Task: estimate the LAK on r2SCAN geometries result for an O atom (bonded to 1 In, 1 Ga and 2 Zn; 2.74 Å from the defect) at interstitial H (charge +1; as a hydroxyl; nearest metals In at 2.6 Å, In at 2.7 Å, In at 2.8 Å, Ga at 2.8 Å and Zn at 2.9 Å) in InGaZnO4 quenched into the amorphous state at 270 K ps⁻¹ (remark: such values missed their lab check; a learned potential made the glass; includes a lasting rearrangement of the glass).
Answer: ¹⁷O quadrupole coupling constant (C_Q) 4.31 MHz